## rutile GeO2 (P4_2/mnm, #136), Al substitutional on Ge, charge 0, spin 1/2, about Cs symmetry, nucleus: Al with 6 O at 1.83 to 1.97 Å, part of the defect, 1.97 Å from the atom with the most spin
HSE06 results
remark: the isotropic part lacks core polarization
smallest-magnitude principal value of the ²⁷Al hyperfine tensor: -12.3 MHz
intermediate-magnitude principal value of the ²⁷Al hyperfine tensor: -15.1 MHz
principal ²⁷Al hyperfine coupling of largest magnitude: -15.2 MHz

## amorphous 1:1:4 indium-gallium-zinc oxide, Zn atom (bonded to 5 O; 3.64 Å from the defect) at an O vacancy holding one H (charge -1; as H on metal; the missing O was bonded to 4 Zn; nearest metals Zn at 1.9 Å, Zn at 2.1 Å, Zn at 2.1 Å, Zn at 2.8 Å and Zn at 3.0 Å)
HSE06 on r2SCAN geometries results
remark: such values missed their lab check; a learned potential made the glass; it may ionize in a larger cell; metals trap two of the electrons, and in HSE06 such forms are almost never as stable as charge +1
⁶⁷Zn quadrupole coupling C_Q (eQV_zz/h): -14.5 MHz

## gas-phase dissociative ionization e⁻ + Hf(tBu)Cl3 → HfCl3 + tBu⁺ + 2 e⁻
PBE0-D3(BJ)//ωB97X-D3(BJ) results
remark: not checked against measurements
thermodynamic threshold (T = 0 K): 9.60 eV

## amorphous 2:1:2 indium-gallium-zinc oxide, O atom (neighbours Zn at 2.00 Å (which has 4 O), Zn at 2.02 Å (4 O), In at 2.18 Å (5 O), In at 2.25 Å (6 O); 2.7 Å from the defect) at an O vacancy (charge 0; the missing O was bonded to 2 Ga and 1 Zn; nearest metals Ga at 1.4 Å, Ga at 1.7 Å, Zn at 2.0 Å, Zn at 3.0 Å and In at 3.2 Å), spectral broadening 1 eV, measured ZnO peak used as the energy calibration standard
r2SCAN with half a core hole results
remark: such values missed their lab check; a learned potential made the glass
photon energy at which the O K-edge absorption cross section first reaches 0.25 Mb: 531.72 eV
spectral centroid Ec of the oxygen K-edge absorption in the range 528 to 548 eV: 538.30 eV
1st peak energy in O K-XANES (of 3 peaks): 533.6 eV
photon energy of O K-edge absorption peak 2 of 3: 537.8 eV
photon energy at the 3rd of 3 O K-edge absorption maxima: 545.7 eV

## Mn-doped polar orthorhombic Hf0.5Zr0.5O2 (Pca2₁) with Mn on 9.38% of cation sites and charge-compensating vacancies on 4.69% of O sites, 0 GPa, one Zr15Hf14Mn3O61 quasirandom supercell, spatially uniform +P to −P switching, tetragonal pathway
HSE06 on r2SCAN+rVV10 geometries results
remark: not checked against measurements; the tetragonal structure is distorted; the reversed state isn't stable
Eb to reach the tetragonal phase: 10.2 meV per formula unit

## surface step CH3C(CH2)OH(ads) → CH3C(CH)OH(ads) + H(ads) on CsCl-structured RuSi(110) with mixed Ru/Si termination
harmonic transition-state theory on r2SCAN+rVV10//rev-vdW-DF2 results
remark: the same calculation in rev-vdW-DF2 missed its lab check on barriers
log₁₀ of the forward rate constant kf (s⁻¹) at 200 °C: 2.2
log₁₀ of the forward rate constant kf (s⁻¹) at 300 °C: 4.0
log₁₀ of the forward rate constant kf (s⁻¹) at 400 °C: 5.2
log10 of the backward rate constant in site⁻¹ s⁻¹ at 300 °C and unit coverages: 5.7
common logarithm of the reaction probability per molecule striking the surface from the gas at 300 °C: -4.4

## substitutional Ga impurity at a lattice site 4.6 Å beneath the (10-10) surface of Ru
r2SCAN+rVV10 on rescaled rev-vdW-DF2 geometries results
remark: the same calculation in rev-vdW-DF2 missed its lab check on pure metals
substitutional impurity formation energy (μ_Ga set by gaseous GaH3 minus 3/2 H2, μ_Ru by bulk solid Ru): -1.64 eV

## gas-phase dissociation YCl3(NHMe2)⁻ → YCl2(NHMe2)⁻ + Cl
ωB97M-V//ωB97X-D3(BJ) results
remark: not checked against measurements
E_diss at 0 K: 5.41 eV

## pristine Mo(110) compared with an amorphous Si3N4 surface carrying 4.3 NH2 and 4.3 NH groups per nm², initial uptake of bis(ethylbenzene)molybdenum after the inhibitor ethanol (100 Pa; a layer with a one-molecule gap in each cell wherever it stays), p_precursor = 10 Pa
transition-state theory on rev-vdW-DF2//r2SCAN+rVV10 (no better than guessing on published processes) results
remark: this method missed its lab check on sticking probabilities; first steps on ideal surfaces, not a film's selectivity; one patch of a glass that a learned potential made; the slab has a lower form; this approach missed its lab check on selectivity; uptake on Mo(110) is rough; uptake on Si3N4 is rough
lg of the substrate-to-substrate uptake rate ratio, Mo(110) divided by Si3N4, T = 150 °C: 10.1
lg of the substrate-to-substrate uptake rate ratio, Mo(110) divided by Si3N4, T = 250 °C: 8.4
lg of the substrate-to-substrate uptake rate ratio, Mo(110) divided by Si3N4, T = 350 °C: 7.2

## reaction Al(C2H5)3Cl* + Ti(N(CH3)2)2Cl* → Ti(N(CH3)2)2(C2H5)Cl* + Al(C2H5)2Cl* on Al-terminated γ-TiAl(110)
rev-vdW-DF2 results
remark: DFT didn't follow the whole path
d(Al–C) at the transition state for the bond being cleaved: 2.20 angstrom
C-Ti separation at the saddle point for the nascent bond: 3.98 angstrom
magnitude of the imaginary frequency at the transition state in the rigid-slab approximation: 334 1/cm
net Bader charge of the adsorbate at the transition state: -1.31 e
zero-point energy correction to the forward activation energy: -0.02 eV

## W(CO)6 adsorbate on the clean (111) surface of copper, associative (non-dissociative) adsorption at 1.14 nm⁻²
r2SCAN+rVV10 results
remark: at best metastable, as a reacted form is lower in r2SCAN+rVV10
shortest interfacial O-Cu bond, adsorbate O to substrate Cu: 2.38 angstrom
shortest interfacial C-Cu bond, adsorbate C to substrate Cu: 1.97 angstrom
largest W-C bond length change, adsorbed minus free molecule: 0.163 angstrom
largest C-O bond length change, adsorbed minus free molecule: 0.040 angstrom

## a-Ga-Zn-O (cation ratio Ga:Zn = 5:1), Ga atom (with a share of the trapped electrons; neighbours O at 1.85 and 1.92 Å; H at 1.63 Å; nearest metal Ga at 2.48 Å; 1.35 Å from the defect) at an O vacancy holding one H (charge -1; as H on metal; the missing O was bonded to 3 Ga; nearest metals Ga at 1.3 Å, Ga at 2.0 Å, Ga at 2.4 Å, Ga at 3.0 Å and Ga at 3.5 Å)
r2SCAN results
remark: a learned potential made the glass; metals trap two of the electrons, and in HSE06 such forms are almost never as stable as charge +1
change in atomic-sphere s occupancy Δns (same atom, with the defect minus without): 0.09

## gaseous RuCl2, name: ruthenium dichloride
ωB97M-V//ωB97X-D3(BJ) results
Ru 4d AO contribution to the excess-electron MO (optimized anion): 57 %
Ru 5s AO contribution to the excess-electron MO (optimized anion): 36 %
Cl 3p AO contribution to the excess-electron MO (optimized anion): 6 %
RMS radius of the excess-electron orbital in the relaxed anion: 1.6 angstrom

## NH2(ad) + O(ad) → NH(ad) + OH(ad) on RhSi(011) (MnP prototype, Si termination, b < a < c)
r2SCAN+rVV10//rev-vdW-DF2 results
remark: not checked against measurements
reaction energy with each species adsorbed separately: 0.16 eV

## a-InGaZnO4, Ga atom (bonded to 4 O at 1.80 to 1.88 Å) (the highest in coupling of 3 such), pristine structure from quench run 3
r2SCAN results
remark: such values missed their lab check; a learned potential made the glass
gallium-71 quadrupolar coupling C_Q: 20.8 MHz
asymmetry parameter η of the electric field gradient tensor: 0.42

## gaseous GeHF, name: fluorogermylene
ωB97M-V//ωB97X-D3(BJ) results
multiplicity of the most stable spin state: 1